HSE06 gives an O vacancy whose neighbors include 2 N in place of 2 O, near the interface of a-HfO₂ on a-In₂O₃ (distance from interface 1 into the amorphous In₂O₃: 2.4 Å) (remark: one site in one model; one charge is only metastable; the defect moves or rebonds away from this site; a nearby site is lower; a lower state of another sort isn't counted; an unsure charge correction; this method missed its lab check) a +5/+4 trap level above the valence band edge of amorphous In₂O₃ of 4.74 eV.